formula; space group; case; theory; remark; result
aminated (001) surface of monoclinic HfO2 with 3.8 bridging NH2 and 3.8 bridging OH groups per nm²; -; "surface N atom (bonded to H and 2 Hf, and to Si of the adsorbate; level with the adsorbate-free surface's top heavy atom) beside the adsorbed product of the step N-H* + SiMe3(NMe2) → N-SiMe3* + HNMe2, adsorption density 0.95 nm⁻²"; r2SCAN on r2SCAN+rVV10 geometries; "the surface is metastable, as it has a lower form; the product may have lower forms"; "ground-state q_Bader(N) -1.76 e; q_Bader(N) with the core hole (hole charge included) -1.47 e"
pristine AlN(10-10); -; "surface N atom (bonded to 3 Al, and to Hf of the adsorbate; 0.2 Å above the adsorbate-free surface's top heavy atom) beside the adsorbed product of the step Hf(NMe2)4 → Hf(NMe2)3* + NMe2*, adsorption density 1.08 nm⁻²"; r2SCAN on r2SCAN+rVV10 geometries; the product may have lower forms; "ground-state q_Bader(N) -2.21 e; q_Bader(N) with the core hole (hole charge included) -1.68 e"
bare RuAl(110); -; N atom (bonded to 2 C and Si) of intact adsorbed SiH3(NEt2), coverage 1.00 per nm²; r2SCAN on r2SCAN+rVV10 geometries; at best metastable, as a reacted form is lower; "ground-state q_Bader(N) -1.55 e; q_Bader(N) with the core hole (hole charge included) -1.36 e; Bader electron gain ΔN of the adsorbate in response to core ionization (overestimates the transferred charge) 0.38"
TiN(001)/a-HfO2/TiN(001) (+5.2 O/nm²); -; "N atom (bonded to 5 Ti at 2.06 to 2.10 Å; 3.0 Å from the defect's centre; 4.3 Å into the electrode from the electrode's outer plane) at an N vacancy (4.3 Å into the electrode from the electrode's outer plane) in a stack"; r2SCAN meta-GGA; "one small model of the interface; the stack has a lower, rebuilt form; includes a wider rearrangement of the stack"; q_Bader(N) in the ground state -1.72 e
hexagonal GaN; -; ruthenium-on-gallium substitution (Ru_Ga), charge +1, atom: N with 1 Ru at 1.95 Å and 3 Ga at 1.98 to 1.99 Å, 1.9 Å from the defect; r2SCAN meta-GGA; -; "N Bader charge q (ground state) -1.40 e; Bader charge difference Δq of N (defective minus pristine crystal) 0.21 e"
pristine TiN(100); -; "N atom (bonded to 2 C and Ta; N-C 1.44 to 1.46 Å, N-Ta 2.05 Å) of intact adsorbed Ta(NMe2)5, adsorption density 0.86 nm⁻²"; r2SCAN on r2SCAN+rVV10 geometries; the hole is probably overscreened in this small cell; "q_Bader(N) with the core hole (hole charge included) -1.18 e; Bader electron gain ΔN of the adsorbate in response to core ionization (overestimates the transferred charge) 0.80"
adsorbate-free Rh(111); -; N atom (bonded to 3 H, and to Rh of the surface) of intact adsorbed NH3, adsorption density 1.01 nm⁻²; r2SCAN on r2SCAN+rVV10 geometries; -; "ground-state q_Bader(N) -1.20 e; q_Bader(N) with the core hole (hole charge included) -1.36 e; Bader electron gain ΔN of the adsorbate in response to core ionization (overestimates the transferred charge) 0.50"
Pd; Fm-3m; interstitial N, most stable site without zero-point energy, N next to 4 Pd; r2SCAN meta-GGA; run without spin, though r2SCAN would give the crystal moments; "N Bader charge -0.61 e; nitrogen atomic volume V from Bader partitioning 7.5 Å³"
SiO2(101) (α-cristobalite, single SiOH: 4.9 nm⁻²); -; "N atom (in a molecule with no bond to the surface; bonded to H and 2 C; donating an H bond to O) of intact adsorbed pyrrole, adsorption density 0.61 nm⁻²"; r2SCAN on r2SCAN+rVV10 geometries; -; "ground-state q_Bader(N) -1.35 e; q_Bader(N) with the core hole (hole charge included) -1.30 e; Bader electron gain ΔN of the adsorbate in response to core ionization (overestimates the transferred charge) 0.08"
cubic BN; -; silicon–vacancy complex (Si_B–V_N), charge -2, atom: N with 3 B at 1.52 to 1.53 Å and 1 Si at 2.04 Å, 2.0 Å from the defect; r2SCAN meta-GGA; -; "N Bader charge q (ground state) -2.23 e; Bader charge difference Δq of N (defective minus pristine crystal) -0.04 e"
(110) surface of molybdenum with a 2×1 superstructure of oxygen in threefold hollows at half-monolayer coverage; -; N atom (bonded to 2 N, and to 2 Mo of the surface) of intact adsorbed benzotriazole, adsorption density 0.89 nm⁻²; r2SCAN on r2SCAN+rVV10 geometries; -; "ground-state q_Bader(N) -0.27 e; q_Bader(N) with the core hole (hole charge included) -0.56 e; Bader electron gain ΔN of the adsorbate in response to core ionization (overestimates the transferred charge) 1.05"
Al; Fm-3m; decohesion at a (111) layer of interstitial nitrogen atoms, 1 N per 4 primitive in-plane unit cells (planar density 3.63 × 10¹⁴ cm⁻²), electrically neutral cell, fracture plane between layers 2.30 Å apart, N inside the crystal before fracture; r2SCAN meta-GGA; -; "N Bader charge -2.47 e; shortest N-Al interatomic distance 1.852 Å; dilation normal to the plane of the sheet 0.24 Å"
bare Ru(0001); -; "N atom (in C8H24N4Ta; bonded to 2 C and Ta) of the adsorbed product of the step Ta(NMe2)5 → Ta(NMe2)4* + NMe2*, coverage 0.99 per nm²"; r2SCAN on r2SCAN+rVV10 geometries; the product may have lower forms; ground-state q_Bader(N) -1.25 e
β-Si3N4(0001) with 6.0 NH2 and 6.0 NH per nm²; -; "surface N atom (bonded to 2 H and Si, and to Nb of the adsorbate; donating an H bond to N; 0.1 Å above the adsorbate-free surface's top heavy atom) beside intact adsorbed NbCl5, coverage 0.67 per nm²"; r2SCAN on r2SCAN+rVV10 geometries; -; "ground-state q_Bader(N) -1.62 e; q_Bader(N) with the core hole (hole charge included) -1.47 e"
bare Cu(111); -; "N atom (bonded to 2 C and Si; one of 3 alike) of intact adsorbed SiH(NMe2)3, coverage 1.14 per nm²"; r2SCAN on r2SCAN+rVV10 geometries; the hole is probably overscreened in this small cell; "q_Bader(N) with the core hole (hole charge included) -1.34 e; Bader electron gain ΔN of the adsorbate in response to core ionization (overestimates the transferred charge) 0.42"
adsorbate-free Co(0001); -; N atom (bonded to 2 H and C, and to Co of the surface) of intact adsorbed aniline, adsorption density 1.19 nm⁻²; r2SCAN on r2SCAN+rVV10 geometries; -; "ground-state q_Bader(N) -1.27 e; q_Bader(N) with the core hole (hole charge included) -1.30 e; Bader electron gain ΔN of the adsorbate in response to core ionization (overestimates the transferred charge) 0.66"